Calculations on a neutral Sb vacancy in NiSbO2 [C2221] (32-atom cell) with r2SCAN meta-GGA yield an average outward breathing displacement of the defect's nearest neighbours of 0.062 Å and a max. displacement of host atoms of 2.536 Å.
Calculations on a neutral Ru-on-Pt antisite in La8RuIrPt2 [P2/m] (24-atom cell) with r2SCAN meta-GGA yield an average outward breathing displacement of the defect's nearest neighbours of -0.104 Å and a max. displacement of host atoms of 0.199 Å.
Calculations on a neutral Ge vacancy (site 2 of 11) in Sn2Ge11Si3 [Pm] (32-atom cell) with r2SCAN meta-GGA (remark: doubtful: a label or description may not fit the structure that was computed) yield an average outward breathing displacement of the defect's nearest neighbours of -0.595 Å and a max. displacement of host atoms of 2.180 Å.
With DFT (PBEsol), we obtain for a neutral Fe monovacancy (site 1 of 3) in CoFe6Ge [#123] (calculated in a cell of 32 atoms) an average outward breathing displacement of the defect's nearest neighbours of -0.065 Å and a max. displacement of host atoms of 0.066 Å.
Calculations on a neutral Ir monovacancy in Ir2SrSi2 [#139] (calculated in a cell of 25 atoms) with r2SCAN meta-GGA yield an average outward breathing displacement of the defect's nearest neighbours of -0.164 Å and a max. displacement of host atoms of 0.208 Å.
With r2SCAN meta-GGA, we obtain for a neutral Ga-on-Al antisite in Mg6GaAl [P4/mmm] (64-atom cell) an average outward breathing displacement of the defect's nearest neighbours of -0.006 Å and a max. displacement of host atoms of 0.007 Å.
With r2SCAN meta-GGA, we obtain for a neutral Yb monovacancy in Bi2YbO4Cl [#123] (calculated in a cell of 32 atoms) an average outward breathing displacement of the defect's nearest neighbours of 0.061 Å and a max. displacement of host atoms of 0.062 Å.
With r2SCAN meta-GGA, we obtain for a neutral Si antisite on the Al site in AlYSi [#109] (calculated in a cell of 30 atoms) an average outward breathing displacement of the defect's nearest neighbours of -0.035 Å and a max. displacement of host atoms of 0.059 Å.
Calculations on a neutral Si antisite on the Ni site in NiIrSi [#129] (calculated in a cell of 24 atoms) with r2SCAN meta-GGA yield an average outward breathing displacement of the defect's nearest neighbours of -0.005 Å and a max. displacement of host atoms of 0.192 Å.
Calculations on a neutral Si monovacancy (site 6 of 6) in ordered Sn0.1Ge0.3Si0.6 [#44] (calculated in a cell of 30 atoms) with r2SCAN meta-GGA (remark: doubtful: a label or description may not fit the structure that was computed) yield an average outward breathing displacement of the defect's nearest neighbours of -0.583 Å.
With r2SCAN meta-GGA, we obtain for a neutral Mn antisite on the Sn site in SnMn2ZnO6 [#146] (calculated in a cell of 40 atoms) an average outward breathing displacement of the defect's nearest neighbours of -0.124 Å and a max. displacement of host atoms of 0.209 Å.
Calculations on a neutral Ti antisite on the Li site in Ti3LiO6 [#146] (calculated in a cell of 40 atoms) with r2SCAN meta-GGA yield an average outward breathing displacement of the defect's nearest neighbours of -0.081 Å and a max. displacement of host atoms of 0.102 Å.
Calculations on a neutral Ga monovacancy in ordered In0.25Ga0.5Al0.25As [#38] (calculated in a cell of 64 atoms) with r2SCAN meta-GGA yield an average outward breathing displacement of the defect's nearest neighbours of -0.194 Å and a max. displacement of host atoms of 0.426 Å.
Calculations on a neutral Ru monovacancy (next to 7 Al, 1 P and 6 Ru) in Al5Ru6P [#71] (calculated in a cell of 24 atoms) with r2SCAN meta-GGA yield an average outward breathing displacement of the defect's nearest neighbours of -0.005 Å and a max. displacement of host atoms of 0.139 Å.
With r2SCAN meta-GGA, we obtain for a neutral K monovacancy (site 2 of 2) in SnK2TeO6 [#146] (calculated in a cell of 40 atoms) an average outward breathing displacement of the defect's nearest neighbours of 0.005 Å and a max. displacement of host atoms of 0.364 Å.
Calculations on a neutral Be monovacancy (12-fold site) in WBe12 [#139] (calculated in a cell of 52 atoms) with r2SCAN meta-GGA yield an average outward breathing displacement of the defect's nearest neighbours of -0.014 Å and a max. displacement of host atoms of 0.119 Å.
With r2SCAN meta-GGA, we obtain for a neutral Te monovacancy (next to 4 Hg) in ordered Hg0.75Zn0.25Te [#38] (calculated in a cell of 32 atoms) an average outward breathing displacement of the defect's nearest neighbours of -0.206 Å and a max. displacement of host atoms of 0.953 Å.
Calculations on a neutral Al monovacancy in ordered Ga0.75Al0.25Se [#186] (calculated in a cell of 48 atoms) with r2SCAN+D3(BJ) yield an average outward breathing displacement of the defect's nearest neighbours of -0.117 Å and a max. displacement of host atoms of 0.534 Å.
Calculations on a neutral Mo monovacancy in Mo2WHfSi8 [#65] (calculated in a cell of 24 atoms) with r2SCAN meta-GGA yield an average outward breathing displacement of the defect's nearest neighbours of -0.036 Å and a max. displacement of host atoms of 0.065 Å.
With r2SCAN meta-GGA, we obtain for a neutral Te antisite on the Se site (site 2 of 3) in ordered Y2Se2.5Te0.5 [#12] (calculated in a cell of 30 atoms) an average outward breathing displacement of the defect's nearest neighbours of 0.066 Å and a max. displacement of host atoms of 0.083 Å.
Calculations on a neutral Pt-on-Si antisite (3-fold site) in YPtSi2 [P21/m] (32-atom cell) with r2SCAN meta-GGA yield an average outward breathing displacement of the defect's nearest neighbours of 0.077 Å and a max. displacement of host atoms of 0.207 Å.
Calculations on a neutral Mo monovacancy in NbMo2VSe8 [#187] (calculated in a cell of 36 atoms) with rVV10 yield an average outward breathing displacement of the defect's nearest neighbours of -0.010 Å and a max. displacement of host atoms of 0.139 Å.
With r2SCAN meta-GGA, we obtain for a neutral Sn monovacancy (5-fold site) in Sn7Pd4Sr3 [#2] (calculated in a cell of 28 atoms) an average outward breathing displacement of the defect's nearest neighbours of -0.017 Å and a max. displacement of host atoms of 0.946 Å.
Calculations on a neutral In monovacancy in TlSe-type In0.5Ga0.5Se [#140] (calculated in a cell of 32 atoms) with r2SCAN meta-GGA yield an average outward breathing displacement of the defect's nearest neighbours of -0.151 Å.